AM05 predicts that Hf3Ta2Co2 (C2/m) has a density of states within about 0.2 eV of the Fermi level of 0.828 states/eV per atom.

r2SCAN gives Fe3C (R-3c) a density of states within about 0.2 eV of the Fermi level of 0.498 states/eV per atom, a spin polarisation near the Fermi level of -54.09 % and a largest spin moment on one atom of 2.427 μB.

PBEsol gives Fe3Ir2Ni5 (P3m1) a density of states within about 0.2 eV of the Fermi level of 1.335 states/eV per atom, a spin polarisation near the Fermi level of -15.72 % and a largest spin moment on one atom of 2.530 μB.

PBEsol+SOC gives V5RuFe4 (P4/mmm) a density of states within about 0.2 eV of the Fermi level of 1.288 states/eV per atom, a largest spin moment on one atom of 1.109 μB and a largest orbital moment on one atom, in size of 0.017 μB.

r2SCAN predicts that K2TaI6 (Fm-3m) has a density of states within about 0.2 eV of the Fermi level of 0.940 states/eV per atom.

PBEsol gives Sc3RuCoGa4 (P-6) a density of states within about 0.2 eV of the Fermi level of 0.594 states/eV per atom.

r2SCAN predicts that Y5CoPd4 (P4/mmm) has a density of states within about 0.2 eV of the Fermi level of 0.536 states/eV per atom, a spin polarisation near the Fermi level of 2.30 % and a largest spin moment on one atom of 1.511 μB.

PBEsol gives SrPdZnAsSb (P4/nmm) a density of states within about 0.2 eV of the Fermi level of 0.493 states/eV per atom.

PBEsol predicts that Fe4Co2PdNi (P4mm) (ε_[110] = -2%, uniaxial) has a density of states within about 0.2 eV of the Fermi level of 0.928 states/eV per atom, a spin polarisation near the Fermi level of -65.51 % and a largest spin moment on one atom of 2.804 μB.

OFR2 gives L12 AuCu3 a density of states within about 0.2 eV of the Fermi level of 0.287 states/eV per atom.

WC gives Cd3SeTe2 (P-3m1) a density of states within about 0.2 eV of the Fermi level of 0.419 states/eV per atom.

r2SCAN predicts that rutile TaO2 (P4_2/mnm) (ε_[100] = +0.75%, uniaxial) has a density of states within about 0.2 eV of the Fermi level of 0.354 states/eV per atom, an energy relative to the unstrained cell of 0.316 meV/atom and a uniaxial stress, positive in tension of 1.351 GPa.